DFT results

formula & case & functional & remark & Zr 3d5/2 BE (vs. E$_{vac}$ of the adsorbate-free surface, one-point calibration to experiment) [eV] \\
\hline
hydroxyl-covered monoclinic ZrO$_{2}$($\bar{1}$11) with a bridging OH density of 4.5 × 10¹⁴ cm⁻² & surface Zr atom (bonded to 6 O, and to Cl of the adsorbate; 1.6 Å below the adsorbate-free surface's top heavy atom) beside the adsorbed product of the step O-H* + O-HfCl3* → (O)2HfCl2* + HCl (earlier: HfCl4 binds at O-H and loses Cl as HCl), coverage = 0.75/nm2 & PBEsol ΔSCF on r2SCAN+rVV10 geometries & its lab check passed, but had no case like this; its calibration, in a metal, may not carry over; the product may have lower forms; less sure for a transition metal in a compound & 185.53 \\
hydroxylated (0001) surface of α-Al$_{2}$O$_{3}$ with a bridging OH density of 15.3 nm⁻² & Zr atom (in C9H24N3Zr; bonded to 3 N, and to 3 O of the surface) of the adsorbed product of the step O-H* + Zr(NEtMe)4 → O-Zr(NEtMe)3* + HNEtMe, coverage = 0.73/nm2 & PBEsol ΔSCF on r2SCAN+rVV10 geometries & its lab check passed, but had no case like this; its calibration, in a metal, may not carry over; the product may have lower forms; less sure for a transition metal in a compound & 184.10 \\